Simulation summary

With DFT (r2SCAN), we obtain for orthorhombic lithium osmate (Pnma, orthorhombic) a net moment of 0.0 μB per atom. Calculations on triclinic Cl$_4$H$_2$NS$_3$ (P1, triclinic) with r2SCAN+D4 yield a net moment of 0.0 μB per atom. With DFT (r2SCAN), we obtain for Ti2CBi2 (P63/mmc) a net moment of 0.0 μB per atom. With DFT (r2SCAN), we obtain for hexagonal Ag$_2$Lu$_3$RhSn$_3$ (P$\bar{6}$2m, hexagonal) a net moment of 0.0 μB per atom. With DFT (r2SCAN), we obtain for Li8GdAg (P4mm, no. 99) a net moment of 0.0 μB per atom. With DFT (r2SCAN), we obtain for monoclinic I$_2$NbO$_4$Ta (Pm, monoclinic) a net moment of 0.0 μB per atom. Calculations on orthorhombic F$_4$IrO (C222$_1$, orthorhombic) with r2SCAN+rVV10 yield a net moment of 0.0 μB per atom. With DFT-PBE, we obtain for kosmochlor (CrNaO$_6$Si$_2$) a net moment of 0.0 μB per atom. With DFT (r2SCAN), we obtain for orthorhombic B$_7$Ta$_3$W$_5$ (Amm2, orthorhombic) a net moment of 0.0 μB per atom. Calculations on tetragonal FeO$_7$RuSr$_3$ (I4mm, tetragonal) with DFT (r2SCAN) yield a net moment of 0.0 μB per atom. With r2SCAN+rVV10, we obtain for CoRh2Se4 (Cm) a net moment of 0.0 μB per atom. Calculations on orthorhombic Ca$_2$Cr$_2$O$_5$ (Ima2, orthorhombic) with r2SCAN+U yield a net moment of 0.0 μB per atom. With DFT (r2SCAN), we obtain for rhombohedral CGaTa$_2$ (R3m, rhombohedral) a net moment of 0.0 μB per atom. Calculations on monoclinic Co$_2$Gd$_4$Mg$_3$ (P2/m, monoclinic) with DFT (r2SCAN) yield a net moment of 3.2 μB per atom. Calculations on orthorhombic Lu$_2$O$_5$Zr (Cmcm, orthorhombic) with DFT (r2SCAN) yield a net moment of 0.0 μB per atom. Calculations on orthorhombic B$_2$C$_6$Ca (Amm2, orthorhombic) with DFT (r2SCAN) yield a net moment of 0.0 μB per atom.